r2SCAN gives IrAg3 (space group Cmmm) (at 4 GPa) a lattice constant a of 2.818 Å, a lattice constant b of 4.702 Å, a lattice constant c of 9.667 Å, a density of 13.38 g/cm³, a mean distance to the nearest neighbour of 2.741 Å and a mean distance from the Ag site to its 14 nearest neighbours of 2.951 Å.